Computed values

compound & case & theory & remark & result \\
\hline
amorphous Si3N4 with 4.3 NH2 and 4.3 NH per nm² & reaction N-H* + Ru(EtCp)2 → N-Ru(EtCp)* + EtCpH (Ru(EtCp)2 = bis(ethylcyclopentadienyl)ruthenium) at a full inhibitor layer of acetylacetone (enol) (bound by Hacac + NH2* → C5H7O2* + NH3; 3.4 per nm²), less one molecule per cell,, 1.16 nm² cell & r²SCAN+rVV10 & one patch of a glass that a learned potential made; the slab has a lower form & d(H–C) of the reacting pair at the TS 1.31 Å; d(Ru–N) of the reacting pair at the TS 2.29 Å; d(N–H) of the reacting pair at the TS 1.39 Å; transition-state Ru···C separation, minimum of 5 reacting pairs 2.15 Å; reacting ruthenium–carbon distance at the transition state, longest of 5 3.00 Å \\
a-SiO₂ (4.1 OH/nm²) & reaction O-H* + HfCp2Me2 → O-Hf(C5H5)2Me* + CH4 (HfCp2Me2 = bis(cyclopentadienyl)dimethylhafnium) at a full inhibitor layer of (dimethylamino)trimethylsilane (bound by SiMe3(NMe2) + H* → SiC3H9* + C2H7N; 2.8 per nm²), less one molecule per cell,, 1.45 nm² supercell & r²SCAN+rVV10 & one patch of a glass that a learned potential made; the slab has a lower form & d(H–C) of the reacting pair at the TS 1.40 Å; d(Hf–O) of the reacting pair at the TS 2.75 Å; d(O–H) of the reacting pair at the TS 1.19 Å; d(Hf–C) of the reacting pair at the TS 2.44 Å \\
a-Al₂O₃ (7.2 OH/nm²) & reaction O-H* + AlMe2(OiPr) → O-AlMe(OiPr)* + CH4 (AlMe2(OiPr) = isopropoxodimethylaluminium) at a full inhibitor layer of bis(dimethylamino)dimethylsilane (bound by SiMe2(NMe2)2 + H* → SiC4H12N* + C2H7N; 1.8 per nm²), 1.11 nm² supercell & r²SCAN+rVV10 & one patch of a glass that a learned potential made; the slab has a lower form & d(H–C) of the reacting pair at the TS 1.57 Å; d(Al–O) of the reacting pair at the TS 1.86 Å; d(O–H) of the reacting pair at the TS 1.09 Å; d(Al–C) of the reacting pair at the TS 2.24 Å \\
amorphous HfO2 with 6.7 OH per nm² & reaction O-H* + Hf(MeCp)2Me2 → O-Hf(MeCp)2Me* + CH4 (Hf(MeCp)2Me2 = dimethylbis(methylcyclopentadienyl)hafnium) at a full inhibitor layer of bis(dimethylamino)dimethylsilane (bound by SiMe2(NMe2)2 + H* → SiC4H12N* + C2H7N; 1.7 per nm²), 1.19 nm² cell & r²SCAN+rVV10 & one patch of a glass that a learned potential made & d(H–C) of the reacting pair at the TS 1.40 Å; d(Hf–O) of the reacting pair at the TS 2.32 Å; d(O–H) of the reacting pair at the TS 1.19 Å; d(Hf–C) of the reacting pair at the TS 2.55 Å \\
hydroxylated m-ZrO₂(1̄11) with 4.5 × 10¹⁴ bridging OH/cm² & reaction O-H* + Ru(EtCp)2 → O-Ru(EtCp)* + EtCpH (Ru(EtCp)2 = bis(ethylcyclopentadienyl)ruthenium) at a full inhibitor layer of aniline (bound by aniline + OH* → C6H6N* + H2O; 2.3 per nm²), less one molecule per cell,, 1.33 nm² supercell & r²SCAN+rVV10 & an unconfirmed saddle & d(H–C) of the reacting pair at the TS 1.39 Å; d(Ru–O) of the reacting pair at the TS 2.12 Å; d(O–H) of the reacting pair at the TS 1.21 Å; transition-state Ru···C separation, minimum of 5 reacting pairs 2.20 Å; reacting ruthenium–carbon distance at the transition state, longest of 5 2.75 Å \\
amorphous TiO2 with 4.1 OH per nm² & reaction O-H* + Ru(tmm)(CO)3 → O-Ru(CO)3(tmm·H)* (Ru(tmm)(CO)3 = tricarbonyl(trimethylenemethane)ruthenium) at a full inhibitor layer of aniline (bound by aniline + OH* → C6H6N* + H2O; 2.7 per nm²), less one molecule per cell,, 1.46 nm² cell & r²SCAN+rVV10 & an unconfirmed saddle; one patch of a glass that a learned potential made & d(H–C) of the reacting pair at the TS 1.31 Å; d(Ru–O) of the reacting pair at the TS 3.27 Å; d(O–H) of the reacting pair at the TS 1.48 Å; d(Ru–C) of the reacting pair at the TS 2.36 Å \\